DFT results

With r2SCAN, we obtain for Cu2FeSiS4 (Pmn21) a formation energy of -0.6 eV per atom.

Calculations on monoclinic PdIrO4 (P2/m, #10) with r2SCAN yield a shear modulus of 95 GPa and a Young's modulus of 245 GPa.

Calculations on triclinic K5NaIn2NHS5 (P1, #1) with r2SCAN yield a density of 2.57 g/cm³, an energy above competing phases of 55 meV/atom and a cohesive energy of 3.17 eV/atom.

Calculations on triclinic Mg2Be6Te3Se5 (P1, #1) with derived from a search for surface states (r2SCAN+rVV10) (remark: may differ on a face or cut of like energy) yield a share of the crystal's semilocal gap that the face keeps of 96 %.

With r2SCAN+rVV10, we obtain for orthorhombic tin monoxide (SnO) (Pca2_1, #29) a bulk modulus of 20 GPa. Experimentally, SnO (P4/nmm) has a bulk modulus of 35 GPa.

With r2SCAN+rVV10, we obtain for trigonal Li7MgBi(10-11) (P3m1, #156) a surface energy of 0.6 J/m².

With r2SCAN, we obtain for cubic K3PtF (Pm-3m, #221) a magnetic moment of 0.0 μB per atom.

Calculations on hexagonal TlAl3Mo3O11 (P6_3mc, #186) with HSE06 yield a calculated least direct gap of 1.97 eV and a calculated band gap with spin-orbit coupling of 1.85 eV.